DFT results

HSE06 predicts that an O vacancy with added 2 F near the interface of orthorhombic Hf0.5Zr0.5O2(100) on amorphous Al2O3 (0.0 Å into the amorphous Al2O3 from interface 1) (remark: one site in one model; a metastable level; includes a wider rearrangement of the stack; involves a charge at which the stack's own anions bond to each other; this method missed its lab check) has a transition level above valence band of orthorhombic Hf0.5Zr0.5O2 (+2/+1) of 1.73 eV.